First-principles data

Si-doped Σ9 (114)[1-10] symmetric tilt grain boundary in fcc Rh, 0.82 at/nm² of solute; r2SCAN (remark: this method missed its lab check); E_seg at the most stable site (reference: most stable site in bulk Rh, negative = bound): -0.41 eV